* interstitial H near the interface of SiO2 on Si(001) under 1.5% biaxial compression, 8.3 Å into the Si from interface 1, bonded to 2 Si at charge +1, bonded to 1 Si at charge -1: HSE06 (remark: one site in one model; a metastable level; this method missed its lab check; includes rebonding) ε_vert(-1→0) − EV(Si) 0.23 eV, Franck-Condon relaxation energy in charge state 0 after the vertical transition from -1 0.31 eV, mass-weighted atomic displacement on charge capture or emission, ΔQ (0/-1) 5.8 amu^½ Å
* O vacancy near the interfaces of HfO2 over SiO2 on Si(001), 2.2 Å into the amorphous SiO2 from interface 1, the upper (001) face of Si against SiO2, at a site bonded to 2 Si: HSE06 (remark: one site in one model; one charge is only metastable; not converged with the cell's size; this method missed its lab check; includes rebonding) ε_vert(+2→+1) − EV(Si) 1.33 eV, Franck-Condon relaxation energy in charge state +1 after the vertical transition from +2 2.22 eV, mass-weighted atomic displacement on charge capture or emission, ΔQ (+2/+1) 18.0 amu^½ Å